alpha-Sr2VO4 ((100) biaxial strain, ε_∥ = +2.4%, ε_⊥ = 0) was studied in r2SCAN, where its mean distance to the closest neighbouring atom equals 2.137 Å, its smallest first-neighbour distance of strontium equals 2.590 Å and its longest Sr bond length in the first coordination shell equals 2.718 Å.

Within r2SCAN, GeSi2 in Imma (+1% uniaxial deformation along [010], cell otherwise fixed) is found to have a mean distance to the closest neighbouring atom of 2.381 Å, a smallest first-neighbour distance of germanium of 2.414 Å and a longest Ge bond length in the first coordination shell of 2.438 Å.

Within r2SCAN+rVV10, TaMoSe2Te2 in P3m1 (+1.6% biaxial strain in the (0001) plane, other dimensions held) is found to have a mean distance to the closest neighbouring atom of 2.644 Å, a smallest first-neighbour distance of molybdenum of 2.577 Å and a longest Mo bond length in the first coordination shell of 2.734 Å.

CaSb2SnO6 in R3 ([1-100]–[0001] shear strain: +2.25%) was studied in PBEsol, where its mean distance to the closest neighbouring atom equals 2.054 Å, its smallest first-neighbour distance of oxygen equals 2.019 Å and its longest O bond length in the first coordination shell equals 2.213 Å.

Within r2SCAN, B2 PdAl in Pm-3m (+2.25% shear strain between [110] and [001]) is found to have a mean distance to the closest neighbouring atom of 2.615 Å, a smallest first-neighbour distance of palladium of 2.615 Å and a longest Pd bond length in the first coordination shell of 2.671 Å.

BeZn3S2Se2 in Cmm2 (+1% biaxial strain in the (001) plane, other dimensions held) was studied in r2SCAN, where its mean distance to the closest neighbouring atom equals 2.270 Å, its smallest first-neighbour distance of beryllium equals 2.172 Å and its longest Be bond length in the first coordination shell equals 2.278 Å.

Within HSE06, TlNaAg2Se2 in P-3m1 (on the lattice of KNaAg2Se2) is found to have a mean distance to the closest neighbouring atom of 2.862 Å and an average Tl-site bond length (12 nearest neighbors) of 3.483 Å.

Within PBEsol, FeCo2Sb in I4/mmm ((001) biaxial strain, ε_∥ = -1.5%, ε_⊥ = 0) is found to have a mean distance to the closest neighbouring atom of 2.541 Å, a smallest first-neighbour distance of iron of 2.541 Å and a longest Fe bond length in the first coordination shell of 2.711 Å.

Cu2Al7 in P-31m (on the lattice of Ag2Al7) was studied in r2SCAN, where its mean distance to the closest neighbouring atom equals 2.746 Å and its average Cu-site bond length (12 nearest neighbors) equals 2.816 Å.

InBSb2 in P-4m2 (+2% uniaxial deformation along [100], cell otherwise fixed) was studied in r2SCAN, where its mean distance to the closest neighbouring atom equals 2.536 Å, its smallest first-neighbour distance of boron equals 2.390 Å and its longest B bond length in the first coordination shell equals 2.422 Å.

Within r2SCAN, YAgAs in P-6m2 (on the lattice of YPdAs) is found to have a mean distance to the closest neighbouring atom of 2.681 Å and an average Ag-site bond length (3 nearest neighbors) of 2.458 Å.

BeMg3Se4 in I-42m (keeping the BeMg3S4 lattice) was studied in r2SCAN, where its mean distance to the closest neighbouring atom equals 2.263 Å and its Se-site bond distance averaged over the first neighbor shell equals 2.154 Å.